When Sr2TcO3N (space group Cmcm) is calculated with r2SCAN meta-GGA, the b-axis electron effective mass is 2.2 m₀, the electron effective mass along [001] is 2.2 m₀ and the conduction-band effective mass along a is 2.9 m₀.
When BaMnF5 (space group C2/c) is calculated with r²SCAN+U, the b-axis electron effective mass is 5.0 m₀.